Sc6BSe5 (C2/m), neutral Se interstitial, 36-atom cell, from the pure elements; LDA (remark: doubtful: it includes the strain energy of another functional's geometry); E_form: 1.18 eV
MnFe₃Ni₃ (R3m); PBEsol (remark: doubtful); heat of formation: 0.02 eV per atom
Ca₃PdGa₃Ge₂ (P6̄2m); r2SCAN; DOS within ~0.2 eV of EF: 0.301 states/eV per atom
Hf₃Zr₆N (Cmc2₁), (110) face, 8.3 Å thick layer; PBEsol; workfunction: 3.67 eV
Pd₃NiSi₄ (Pm), neutral V_Pd defect (site 2 of 3), relative to the pure elements, supercell of 32 atoms; r2SCAN+SOC (remark: doubtful: it includes the strain energy of another functional's geometry); E_form: 2.36 eV
Zr₂PdNi₃Al₂ (P3m1), neutral V_Zr defect (next to 6 Al, 7 Ni and 1 Pd), 32-atom supercell; r2SCAN; DOS within ~0.4 eV of EF: 0.588 states/eV per atom
AgSn₂GeAs₄ (I4̄2m), neutral Ge_Sn defect, 32-atom supercell; HSE06; DOS within ~0.4 eV of EF: 0.273 states/eV per atom
BaNiF₆ (R3̄m), (112̄0) face, 11.0 Å thick layer; HSE06; computed bandgap: 3.87 eV
YScSi (I4/mmm), (100) face, 6.3 Å thick layer; PBEsol; surface energy per unit area: 1.47 J/m^2
VMoMn₄ (F4̄3m), neutral vanadium-on-Mo antisite defect, 24-atom supercell; LDA; DOS within ~0.4 eV of EF: 1.471 states/eV per atom
UBiTe (P4/nmm), (100) face, 4.3 Å thick layer; PBEsol+SOC; DOS within ~0.2 eV of EF: 1.723 states/eV per atom; highest spin moment of any atom: 2.225 μ_B; maximum absolute site-resolved orbital moment m_orb: 3.245 μ_B
TiTa₂Ru₄Al (P4/mmm), (110) face, 10.9 Å thick layer; r2SCAN; ⟨dNN⟩: 2.599 Å; slab thickness between the outermost nuclei: 9.068 Å; shortest interatomic distance d_min: 2.506 Å
ordered AgGaSe₁.₇₅S₀.₂₅ (P1); HSE06; volume per atom: 24.8 A^3/atom
monoclinic GaTe (C2/m); r2SCAN+D3(BJ); computed largest spacing between adjacent energy levels near the Fermi level: 1.384 eV; computed E_LUMO − E_HOMO: 1.384 eV; vs experiment: band gap 1.8 eV (layered, 0 K)
K4Cu2AsSb (Amm2), neutral K interstitial, 32-atom cell, from the pure elements; r2SCAN+D3(BJ)-ATM (remark: doubtful: it includes the strain energy of another functional's geometry); E_form: 1.71 eV
Ta₂PtAl₃ (P6₃/mmc), (101̄0) face, 13.4 Å thick layer; EAM (force field); surface energy per unit area: 1.37 J/m^2